compound & space group & system & functional & mean outward shift of the defect site's first shell of neighbours [Å] & largest shift of a host atom [Å] \\
\hline
Nb2Pt9Au & P4/mmm & neutral Pt-on-Nb antisite, 24-atom cell & r²SCAN & 0.024 & 0.103 \\
W$_7$MoN$_8$ & P2, no. 3 & V$_\text{N}^{0}$ (site 3 of 3), simulation box of 32 atoms & r²SCAN & -0.034 & 0.097 \\
NbNiCuAl & F$\bar{4}$3m, no. 216 & V$_\text{Ni}^{0}$, simulation box of 32 atoms & r²SCAN & -0.071 & 0.142 \\
WPt$_9$In$_2$ & P4/mmm, no. 123 & V$_\text{In}^{0}$, simulation box of 24 atoms & r²SCAN & -0.053 & 0.122 \\
Cd$_7$HgS$_7$Se & R3m, no. 160 & V$_\text{S}^{0}$ (site 3 of 7), simulation box of 48 atoms & r²SCAN & -0.277 & 0.620 \\
CdHg$_3$Zn$_2$S$_6$ & Cm, no. 8 & V$_\text{Hg}^{0}$ (site 1 of 3), simulation box of 36 atoms & PBEsol & -0.222 & 0.276 \\
In$_3$Al$_3$PAs$_5$ & P1, no. 1 & V$_\text{In}^{0}$ (site 3 of 3), simulation box of 36 atoms & r²SCAN & -0.310 & 0.477 \\
In$_4$Ga$_3$P$_3$As$_4$ & Cm, no. 8 & P$_\text{Ga}^{0}$ (site 1 of 3), simulation box of 42 atoms & r²SCAN & 0.043 & 0.217 \\
BaPdGeSi2 & I4mm & neutral Pd-on-Si antisite, 45-atom cell & r²SCAN & 0.083 & 0.208 \\
ZrCoZnIn & F$\bar{4}$3m, no. 216 & V$_\text{In}^{0}$, simulation box of 32 atoms & r²SCAN & -0.608 & 1.133 \\
Sr$_2$ZnGeN & P$\bar{1}$, no. 2 & V$_\text{Zn}^{0}$, simulation box of 30 atoms & r²SCAN & -0.199 & 2.201 \\
BaTiRhP2 & I-4m2 & neutral Ti vacancy, 25-atom cell & r²SCAN & -0.093 & 0.157 \\